According to r2SCAN shifted to the HSE06 gap, Li2PbSe4U (space group P2/m) has a n (λ = 589 nm, E nearly ⊥ bc) of 2.68, a refractive index at 5° from [001] at a wavelength of 589 nm of 3.00 and an index of refraction along b at a wavelength of 589 nm of 3.13.

At the r2SCAN+U shifted to the HSE06 gap level, CoPdO3 (space group R-3) shows a refractive index perpendicular to the c axis at 589 nm of 3.68 and a n (E ∥ c, λ = 589 nm) of 3.56.

At the r2SCAN+rVV10 shifted to the HSE06 gap level, AtBa2BrF2 (space group P4mm) shows a refractive index perpendicular to the c axis at 589 nm of 1.93 and a n (E ∥ c, λ = 589 nm) of 1.90.

At the r2SCAN shifted to the HSE06 gap level, ordered Cd0.5Zn0.5S (space group Pna21) shows an index of refraction along a at a wavelength of 589 nm of 2.39, an index of refraction along b at a wavelength of 589 nm of 2.41 and a n (E ∥ c, λ = 589 nm) of 2.41.